Mn1 Pd8 V2, (100)-oriented film, ~13 Å thick, indexed on the ordered crystal's axes
functional: HSE12s
density of states within about 0.2 eV of the Fermi level: 0.256 states/eV per atom
spin polarisation near the Fermi level: 3.94 %
largest spin moment on one atom: 4.584 μB

Hf2Ti2Se7Te, neutral Ti vacancy (next to 5 Se and 1 Te) in a sheet, 36-atom cell
functional: r2SCAN+SOC
density of states within about 0.4 eV of the Fermi level: 0.124 states/eV per atom